Computed values

* tetragonal AuHMn2 (space group I-4m2): r2SCAN density 10.13 g/cm³, cohesive energy 3.22 eV/atom, states at Fermi level 0.373 per eV per atom
* orthorhombic indium sulfide iodide (InSI) (space group Pmmn): r2SCAN+rVV10 density 4.92 g/cm³, energy above competing phases 11 meV/atom, cohesive energy 3.08 eV/atom [experiment: InSI (tetragonal): density 4.11 g/cm³ (experimental density, not X-ray)]
* tetragonal Au2Cs4H12Pd (space group P4/mmm): r2SCAN+rVV10 density 4.91 g/cm³, energy above competing phases 1 meV/atom, cohesive energy 2.55 eV/atom
* hexagonal BaRa (space group P-6m2): r2SCAN density 4.33 g/cm³
* monoclinic niobium tetrachloride (NbCl4) (space group C2/m): r2SCAN+rVV10 density 3.21 g/cm³, energy above competing phases -16 meV/atom, cohesive energy 4.02 eV/atom [experiment: density 3.2 g/cm³ (monoclinic, 298 K)]
* tetragonal AgS2Y (space group I4_1md): r2SCAN density 4.93 g/cm³, energy above competing phases 21 meV/atom, cohesive energy 4.77 eV/atom
* Li2Ca2(CO3)3 (space group P1): r2SCAN density 2.53 g/cm³, energy above competing phases 16 meV/atom, cohesive energy 5.75 eV/atom
* monoclinic Na2O4TiZn (space group P2/c): r2SCAN density 4.36 g/cm³, energy above competing phases 32 meV/atom, cohesive energy 4.83 eV/atom